First-principles data

compound & symmetry & case & functional & result \\
\hline
Mn$_5$Co$_6$Al(1 0 0) surface & Cmmm & slab: large & RPBE & E$_{ad}$ of N using RPBE -1.00 eV; E$_{ad}$ of O using RPBE -0.91 eV; DFT-RPBE ΔΔE_ads(N − O) -0.085 eV \\
PbY$_2$Te$_4$ & P2/m & neutral V$_{Te}$, Te-rich growth conditions & r2SCAN+rVV10 & ΔE$_f$ 3.2 eV \\
Sc$_4$ZrN$_4$ & R$\bar{3}$m & - & r2SCAN meta-GGA & enthalpy of formation -1.9 eV per atom \\
CaAu$_2$In & Fm$\bar{3}$m & - & r2SCAN+rVV10 & ρ$_{calc}$ 10.93 g/cm^3; E$_{coh}$ 3.75 eV per atom; total DOS at the Fermi energy 0.35 per eV per atom \\